Calculated properties

| Crystal | Symmetry | Functional | Remark | Mixing energy relative to Li$_{3}$LaAg$_{4}$ and Li$_{3}$LaAu$_{4}$ in the R$\bar{3}$m structure [meV atom⁻¹] |
|---|---|---|---|---|
| monoclinic Li$_{3}$LaAgAu$_{3}$ | #8 | DFT (r2SCAN) | doubtful: it includes the strain energy of another functional's geometry | -28.51 |